r²SCAN gives an O atom (bonded to 1 In, 1 Ga and 1 Zn; to 2 In, 1 Ga and 1 Zn without the defect; 3.21 Å from the defect) at interstitial H (charge +1; as a hydroxyl; nearest metals Zn at 2.6 Å, Zn at 2.6 Å, Zn at 2.7 Å, In at 2.9 Å and Ga at 3.1 Å) in amorphous InGaZnO4 (cooled at 270 K/ps) (remark: not checked against measurements; a learned potential made the glass; without the cell's charged background, about 0.2 eV higher per unit of positive charge; with the core hole its sign may differ) an initial-state O 1s binding-energy shift (relative to its element's mean in the defect-free film) of -0.01 eV and an initial-state O 1s binding-energy shift (relative to the same atom without the defect) of -0.16 eV.